First-principles data

α-PbO2 (No. 60) by HSE06+SOC => σ_a/τ (undoped, 300 K) 0.028 ×10¹⁸ per Ω m s, σ_a/τ (undoped, 600 K) 0.80 ×10¹⁸ per Ω m s, σ_a/τ (undoped, 900 K) 2.9 ×10¹⁸ per Ω m s, ratio of b-axis electrical conductivity to relaxation time at 300 K without doping 0.028 ×10¹⁸ per Ω m s, ratio of b-axis electrical conductivity to relaxation time at 600 K without doping 0.77 ×10¹⁸ per Ω m s, ratio of b-axis electrical conductivity to relaxation time at 900 K without doping 2.8 ×10¹⁸ per Ω m s
rhombohedral RhZnF6 (No. 148) by GW (G₀W₀@HSE06) => calculated bandgap 3.81 eV